Computed values

compound & space group & case & functional & remark & result \\
\hline
MgTiPt$_6$ & P4/mmm, #123 & Ti-site W, 1 in every 4 substituted & r2SCAN+SOC & - & substitution energy 2.49 eV \\
CeRu2CP & Cmcm & - & PBEsol & - & density of states within about 0.4 eV of the Fermi level 1.557 states/eV per atom \\
TiZnGa & P6$_3$/mmc, #194 & - & PBEsol+DMFT & - & largest lasting moment of a d shell in the paramagnet 0.138 μB; largest instantaneous moment of a d shell 1.698 μB; mass enhancement of the quasiparticles 1.204 \\
GaI$_2$ (digallium tetraiodide) & C2, #5 & neutral I vacancy defect (site 2 of 2), 48-atom host supercell & DD-RSH-CAM & - & calculated widest gap near the Fermi level 2.343 eV; calculated gap between filled and empty levels 2.343 eV; net spin moment of the cell 1 μB; largest spin moment on one atom 0.308 μB \\
Cs2RbNbOF5 & I4mm & - & PBEsol & - & energy of formation -2.79 eV/atom \\
Nb$_2$CrPt$_9$ & P4/mmm, #123 & neutral Nb vacancy defect, 24-atom supercell, elemental reference states & r²SCAN & - & defect formation energy 2.82 eV \\
YNbN$_2$ & Pnma, #62 & (0 1 0) facet, slab thickness = 4.9 Å & LDA & doubtful: it includes the strain energy of another functional's geometry & surface energy 2.52 J/m2 \\
Ca$_2$Ag$_4$ZnGa$_3$ & P$\bar{4}$m2, #115 & neutral Ca vacancy defect, 30-atom supercell, elemental reference states & PET-OMAD-S (machine-learned potential) & - & defect formation energy 2.94 eV \\